Computed values

Within ωB97M-V/SMD//B3LYP-D4 with 12 explicit outer waters, the [Pt(OH)$_{4}$]²⁻ dianion in the aqueous phase (square planar, singlet) is found to have a mean total intrinsic atomic orbital charge on the outer waters of -0.77 e.
Within ωB97M-V/SMD//B3LYP-D4 with 12 explicit outer waters, C$_{3}$H$_{6}$NO$_{2}$(1−) (solvent: water) (singlet; ligand, in any protonation state: β-alaninate) is found to have a mean total intrinsic atomic orbital charge on the outer waters of -0.46 e.
the neutral complex [Cu(OH)(H₂O)] in water (linear, singlet) was studied in ωB97M-V/SMD//B3LYP-D4 with 12 explicit outer waters, where its mean total intrinsic atomic orbital charge on the outer waters equals -0.02 e.
NO$_{3}$(1−) (solvent: water) (singlet; ligand, in any protonation state: nitrate) was studied in ωB97M-V/SMD//B3LYP-D4 with 12 explicit outer waters, where its mean total intrinsic atomic orbital charge on the outer waters equals -0.23 e.